When hexagonal Al₃CoHf₂ in P6₃/mmc is calculated with DFT (r2SCAN), the K_0 is 137 GPa.

We ran DFT (r2SCAN) on Nb6Co16Ge7 in Fm-3m and found that its K_0 is 208 GPa.

When rhombohedral SnMgBi₂O₆ in R3 is calculated with r2SCAN+rVV10, the K_0 is 104 GPa.

We ran DFT (r2SCAN) on orthorhombic ordered TiGe₁.₅Si₀.₅ in Pmma and found that its K_0 is 120 GPa.